Calculated properties

S2 Y1 [No. 14]
functional: HSE06
average volume per atom: 20.0 Å^3/atom

Co1 Cs1 I8 Y5 [No. 10]
functional: r2SCAN
average volume per atom: 37.2 Å^3/atom

Al1 B1 O8 V2 [No. 19], nonmagnetic calculation
functional: r2SCAN
average volume per atom: 16.3 Å^3/atom

F3 K1 Ti1 [No. 140]
functional: r²SCAN+rVV10
average volume per atom: 14.4 Å^3/atom